Simulation summary

formula & symmetry & case & method & remark & result \\
\hline
hafnium silicide (Hf$_{3}$Si$_{2}$) & P4/mbm & substitutional arsenic on the silicon site, 1 out of 12 & SevenNet-0 (machine-learned potential) & - & substitution energy E$_{sub}$ -0.28 eV \\
β-diniobium carbide & P-31m & substitutional arsenic on the niobium site, 1 out of 18 & r²SCAN+SOC & - & density of states N(E) averaged over approximately E$_{F}$ ± 0.4 eV 0.426 states/eV per atom \\
(100)-oriented vanadium monoxide surface & P4/nmm & film thickness 12.6 Å & PBEsol & - & workfunction 3.72 eV \\
Mg3LaAl8 & P3m1 & - & PET-OMat-S (machine-learned potential) & - & bulk elastic modulus 65 GPa \\
tetragonal strontium titanate & I4/mcm & substitutional germanium on the titanium site, 1 out of 8 & PBEsol & - & substitution energy E$_{sub}$ 4.38 eV \\
Mg5Ni3O8 & R-3m & neutral Ni-on-Mg antisite (site 1 of 3), 32-atom cell & PBEsol & doubtful: two programs disagree under PBEsol & total spin magnetic moment of the cell 14 Bohr magnetons \\
barium silver germanide (BaAg$_{2}$Ge$_{2}$) & I4/mmm & (100) face, film thickness 9.1 Å & r²SCAN+SOC & - & calculated E$_{gap}$ 0.00 eV \\
Sc3Cu2Al7 & C2/m & Si substituting for Al (6-fold site), 1 in 21 & PBEsol & - & density of states N(E) averaged over approximately E$_{F}$ ± 0.4 eV 0.397 states/eV per atom \\
LiO$_{2}$Cl & P4$_{2}$/ncm & - & PBEsol+D3(BJ) & - & hole conductivity effective mass (directional harmonic mean) 4.912 m_e \\
yttrium germanide (YGe$_{3}$) & Cmcm & (100) face, film thickness 8.0 Å & HSE06 & - & workfunction 4.32 eV \\
magnesium zinc mercury selenide (MgZnHg$_{4}$Se$_{6}$) & Cm & - & HSE06 & - & V/N 27.7 Å³ per atom \\
potassium sodium aluminum phosphide (K$_{2}$NaAlP$_{2}$) & Ibam & substitutional mercury on the sodium site, 10% Hg-doped & HLE16 & - & total spin magnetic moment of the cell 0.988 Bohr magnetons; maximum local spin moment 0.199 Bohr magnetons \\
Au5AgGa2 & I4/mcm & Pd substituting for Ag, 1 in 4 & r2SCAN & - & substitution energy E$_{sub}$ -0.28 eV \\
CaPt$_{2}$Au$_{4}$ intermetallic & I4/mmm & - & PBEsol & - & Debye characteristic temperature from elastic data 210.3 K \\
YMo2Si2C & P4/mmm & neutral Y vacancy, 48-atom cell, from the pure elements & LDA & doubtful: it includes the strain energy of another functional's geometry & formation energy 5.05 eV \\
IrNi3Si2 & Pmc21 & Fe substituting for Ni (next to 8 Ni and 5 Si), 1 in 12 & r²SCAN+rVV10 & doubtful: it includes the strain energy of another functional's geometry & substitution energy E$_{sub}$ 0.53 eV \\
Pt$_{5}$In intermetallic & Cmmm & (010) face, film thickness 6.0 Å & r2SCAN & - & γ$_{surf}$ 1.94 J/m2 \\
lanthanum rhodium zinc phosphide (La$_{2}$Rh$_{3}$ZnP$_{4}$) & P-4m2 & neutral rhodium-site vacancy (5-fold site), supercell size: 30 atoms, reference: pure elements & r²SCAN+SOC & doubtful: it includes the strain energy of another functional's geometry & formation energy 2.07 eV \\
silver chromium oxide (Ag$_{2}$CrO$_{2}$) & - & slab cut parallel to the (10-10) plane, approximately 10 Å thick & r2SCAN & - & calculated E$_{gap}$ 0.00 eV \\
hafnium cobalt nickel silicide (HfCoNiSi$_{3}$) & R3m & - & r2SCAN & - & density of states N(E) averaged over approximately E$_{F}$ ± 0.4 eV 0.348 states/eV per atom \\
TaMo$_{5}$ intermetallic & P-3m1 & (11-20) face, film thickness 4.5 Å & HSE06 & doubtful: it includes the strain energy of another functional's geometry & γ$_{surf}$ 3.14 J/m2 \\
φ-AgIn$_{2}$ & - & substitutional aluminum on the indium site, 25% Al-doped & SG4 & - & density of states N(E) averaged over approximately E$_{F}$ ± 0.4 eV 0.372 states/eV per atom \\
AgCu$_{7}$ intermetallic & P2/m & neutral silver-site vacancy, supercell of 32 atoms, under copper-rich conditions & PET-OMat-S (machine-learned potential) & - & formation energy 0.97 eV \\
MgZr$_{3}$Ni$_{8}$ intermetallic & Cm & neutral nickel-site vacancy (site 4 of 4), supercell size: 36 atoms, reference: pure elements & r²SCAN+rVV10 & - & formation energy 2.46 eV \\